Simulation summary

Ti2Sn3 (Cmce) by r2SCAN → net moment 0.00 μB per atom
SrIn₂ (P6₃/mmc) by r2SCAN → net moment 0.00 μB per atom
ScNb2O6 (P21/c) by r2SCAN (remark: the magnetic order is undecided) → net moment 0.10 μB per atom
CdTi₂O₅ (Cmcm) by HSE06 → net moment 0.00 μB per atom
natisite-type Li₂TiGeO₅ by r2SCAN+U → net moment 0.00 μB per atom
corundum-type Tl₂O₃ by r2SCAN → net moment 0.00 μB per atom
ordered Mg₀.₈Hg₀.₂Se (R3m) by r2SCAN → net moment 0.00 μB per atom
CaAg₃Ga₂ (Cmmm) by r2SCAN → net moment 0.00 μB per atom